{"compound": "potassium sodium phosphide (K2NaP)", "space_group": "P6_3mc, no. 186", "method": "GGA-PBEsol", "remark": "doubtful: the cell and its end members may not have kept one structure", "mixing energy relative to Na3P and K3P in the P63/mmc structure [meV/atom]": 40.84}